Simulation summary

We ran r2SCAN+rVV10 on the monoclinic CaYCuI6 (010) surface (C2) and found that its specific surface energy is 0.19 J m-2. When the (100) surface of ZrVP (Pnma) is calculated with r2SCAN+rVV10, the specific surface energy is 2.72 J m-2. We ran r2SCAN on the cubic IrGa (111) surface (P213) and found that its specific surface energy is 1.90 J m-2. When the (121) surface of Ca2YMg4Ge4 (Immm) is calculated with r2SCAN, the specific surface energy is 0.73 J m-2. We ran PBE on the B2 ZrIr (110) surface and found that its specific surface energy is 1.32 J m-2. We ran r2SCAN on the (103) surface of CeNi2Si2 (I4/mmm) and found that its specific surface energy is 1.43 J m-2. We ran r2SCAN+D4 on the tetragonal CuKrI (001) surface (P4/nmm) (alternative slab cut) and found that its specific surface energy is 0.06 J m-2. We ran r2SCAN+rVV10 on the triclinic yttrium thiophosphate (011) surface (P-1) and found that its specific surface energy is 0.21 J m-2. We ran r2SCAN on the L12 Pt3Sn (211) surface and found that its specific surface energy is 1.57 J m-2. We ran r2SCAN on the tetragonal CuZnS2 (113) surface (P-4m2) and found that its specific surface energy is 0.61 J m-2. When the (0001) surface of Ba7Cu4S4 (P-3m1) is calculated with PBE, the specific surface energy is 0.20 J m-2. When the cubic NiCuBe2 (110) surface (Fm-3m) (ISPIN = 1) is calculated with PBE, the specific surface energy is 1.92 J m-2. We ran r2SCAN+rVV10 on the (10-11) surface of LaPoF (P63/mmc) and found that its specific surface energy is 0.71 J m-2. We ran r2SCAN+rVV10 on the (001) surface of BaRh2B2 (I4/mmm) and found that its specific surface energy is 1.06 J m-2. When the hexagonal LaRu3Si2 (10-11) surface (P6/mmm) is calculated with PBE, the specific surface energy is 1.80 J m-2. We ran PBE on the trigonal Cs2Lu4Rh11 (0001) surface (P-3m1) and found that its specific surface energy is 0.01 J m-2.